Computed values

ordered TiSi$_{0.5}$Ge$_{1.5}$ (space group C222), neutral point defect v$_{\mathrm{Si}}$, 36-site supercell, all Δμ = 0 relative to the elemental phases by DFT (r2SCAN) → E$_f$ 1.8 eV